K2Mg5Pb3 (space group I4/mmm) / r²SCAN / occupation n_3p per K atom 6.0 / normalized first moment of the occupied K 3p projected density of states about E_F -15.49 eV / occupation n_6s per Pb atom 1.8 / normalized first moment of the occupied Pb 6s projected density of states about E_F -8.77 eV / occupation n_6p per Pb atom 4.2 / normalized first moment of the occupied Pb 6p projected density of states about E_F -1.99 eV